DFT results

| Compound | System | Theory | Remark | Result |
|---|---|---|---|---|
| CHCHCHCCH(ads) → CHCCH(ads) + C2H2(ads) on mixed-terminated (Co/Si) CoSi2(110) | - | r²SCAN+rVV10//rev-vdW-DF2 | the same calculation in rev-vdW-DF2 missed its lab check | activation barrier from the adsorbed reactant 1.77 eV |
| dissociation of adsorbed Ru(acac)2(CO)2 into Ru(acac)(CO)2* and acac* on ruthenium(0001) bearing an O precoverage of 5.0 nm⁻² | 1.59 nm² cell, acac: acetylacetonate | r²SCAN+rVV10//rev-vdW-DF2 | the same calculation in rev-vdW-DF2 missed its lab check on clean surfaces' barriers; a lower path may have been missed; DFT didn't follow the whole path | activation barrier from the adsorbed reactant 0.76 eV |
| the reaction AlF* → Al* + F* on Rh(100) | - | RPBE//rev-vdW-DF2 | - | activation barrier from the adsorbed reactant 2.24 eV; energy of the transition state relative to the gas-phase reactant -0.97 eV |
| bond-breaking step MoI4* → MoI3* + iodine adatom on molybdenum (110) with a preadsorbed CH3 density of 7.1 nm⁻² | slab area 1.12 × 10⁻¹⁴ cm² per cell | optB88-vdW//rev-vdW-DF2 | the same calculation in rev-vdW-DF2 missed its lab check on clean surfaces' barriers; the layer rearranges into a higher form than its reference, and a lower one may exist; an adsorbed state may be short-lived | activation barrier from the adsorbed reactant 0.56 eV |
| reaction Ir(acac)(CO)2* → Ir(acac)(CO)* + CO* on Ir(111) precovered with 5.6 NH per nm² | 1.61 nm² cell, acac: acetylacetonate | RPBE//rev-vdW-DF2 | the layer has a lower arrangement that the search missed; the search may have missed a lower arrangement of the layer | activation barrier from the adsorbed reactant 0.53 eV; energy of the transition state relative to the gas-phase reactant 0.44 eV; energy of the transition state less that on the clean surface, both relative to the gas 0.62 eV |
| the reaction CO* → C* + O* on Co/Si-terminated CoSi(100) precovered with 3.4 CO per nm² | 1.17 nm² cell | RPBE//rev-vdW-DF2 | - | activation barrier from the adsorbed reactant 2.98 eV; energy of the transition state relative to the gas-phase reactant 1.26 eV; energy of the transition state less that on the clean surface, both relative to the gas -0.05 eV |
| decomposition of CH3NH2* to CH3* + NH2* on D0₂₃-structured (I4/mmm) ZrAl3(110) with Al termination | - | optB88-vdW//rev-vdW-DF2 | the same calculation in rev-vdW-DF2 missed its lab check | activation barrier from the adsorbed reactant 1.67 eV; energy of the transition state relative to the gas-phase reactant 0.52 eV |
| TaBr5* → TaBr4* + Br* on I-precovered, Si-terminated TaSi2(10-12) (6.5 I/nm²) | slab area 1.53 × 10⁻¹⁴ cm² per cell | r²SCAN+rVV10//rev-vdW-DF2 | the same calculation in rev-vdW-DF2 missed its lab check on clean surfaces' barriers; the surface itself rearranges; an adsorbed state may be short-lived; the layer rearranges into a higher form than its reference, and a lower one may exist; the search may have missed a lower arrangement of the layer; only an estimate, as no saddle converged | activation barrier from the adsorbed reactant 1.54 eV |
| cyclo[C(CH)CCHCHCH]* ⟶ cyclo[C(CH)CCCHCH]* + H* on Ni2Al3(10-11) with Al termination | - | optB88-vdW//rev-vdW-DF2 | the same calculation in rev-vdW-DF2 missed its lab check | activation barrier from the adsorbed reactant 1.28 eV |
| CH3CHCHC* → CH2CHCHC* + H* on the Si-terminated (10-11) surface of hexagonal MoSi2 | - | RPBE//rev-vdW-DF2 | - | activation barrier from the adsorbed reactant 1.30 eV |
| SiH3CH3* → SiH2CH3* + H* on I-precovered, Si-terminated NbSi2(10-12) (5.2 I/nm²) | slab area 1.53 × 10⁻¹⁴ cm² per cell | r²SCAN+rVV10//rev-vdW-DF2 | the same calculation in rev-vdW-DF2 missed its lab check on clean surfaces' barriers; the surface itself rearranges; an adsorbed state may be short-lived; the layer rearranges into a higher form than its reference, and a lower one may exist | activation barrier from the adsorbed reactant 0.01 eV |
| SiH3N(CH3)2* → N(CH3)2* + SiH3* step on a mixed Ni/Si-terminated NiSi(111) slab carrying 1.9 co-adsorbed Cp per nm² | slab area 1.54 × 10⁻¹⁴ cm² per cell | optB88-vdW//rev-vdW-DF2 | the same calculation in rev-vdW-DF2 missed its lab check on clean surfaces' barriers; an adsorbed state may be short-lived; a lower path, on which other bonds change too, may exist | activation barrier from the adsorbed reactant 0.46 eV |
| CH2CH(ads) → CH2(ads) + CH(ads) on mixed-terminated (Hf/N) HfN(100) | - | optB88-vdW//rev-vdW-DF2 | the same calculation in rev-vdW-DF2 missed its lab check | activation barrier from the adsorbed reactant 1.97 eV |
| reaction AlCpCl* → Al(Cp)* + Cl* on Al/Cu-terminated θ-CuAl2(101) | - | RPBE//rev-vdW-DF2 | the top lies below the separated reactants or products | activation barrier from the adsorbed reactant -0.04 eV |
| reaction HfCp2Cl* → HfCp2* + Cl* on Si-terminated HfSi(210) (axes b < c < a) | - | optB88-vdW//rev-vdW-DF2 | the same calculation in rev-vdW-DF2 missed its lab check; the top lies below the separated reactants or products | activation barrier from the adsorbed reactant 0.62 eV |
| the reaction AlH(CH3)2* → AlH(CH3)* + CH3* on Al-terminated RuAl(100) precovered with 1.9 chd per nm² | 1.61 nm² cell, chd: 1,3-cyclohexadiene | r²SCAN+rVV10//rev-vdW-DF2 | the same calculation in rev-vdW-DF2 missed its lab check on clean surfaces' barriers | activation barrier from the adsorbed reactant 1.19 eV; reverse activation barrier from the separately adsorbed products 0.52 eV; energy of the transition state relative to the gas-phase reactant -1.14 eV |